First-principles data

adsorbate-free Rh (111) facet, surface Rh atom (bonded to 9 Rh, and to N of the adsorbate; 0.2 Å above the adsorbate-free surface's top heavy atom) beside intact adsorbed NF3, surface coverage 1.01 nm⁻²
functional: r²SCAN on r²SCAN+rVV10 geometries
remark: at best metastable, as a reacted form is lower
Bader charge of Rh (ground state): 0.09 e
Bader charge of Rh (with the core hole, counting its charge): -0.03 e